{"formula": "CdSn4Se5 (cadmium tin selenide)", "sg": "I4/mmm", "xc": "r2SCAN", "remark": "without LO-TO splitting", "highest optical phonon frequency at Γ [cm^-1]": 169}
{"formula": "As2Ga5P3", "sg": "C2", "case": "-3% biaxial strain in the (010) plane", "xc": "rSCAN", "hole eff. mass (directional harmonic avg.) [m₀]": 0.200}